First-principles data

Q: What does HSE06 give for Tc incorporated on the Ti sublattice (Tc_Ti) in rutile TiO2 (charge 0, spin 3/2, about D2h symmetry, nucleus: Ti with 6 O at 1.92 to 1.99 Å, 3.57 Å from the atom with the most spin, mean of 4 alike) (remark: hardly checked against measurements for such a metal)?
A: The principal ⁴⁷Ti hyperfine value (smallest in size) is -0.60 MHz, the principal ⁴⁷Ti hyperfine value (middle in size) is -0.73 MHz, the principal ⁴⁷Ti hyperfine value (largest in size) is -1.25 MHz and the core-polarization part of the isotropic ⁴⁷Ti hyperfine coupling is 0.29 MHz.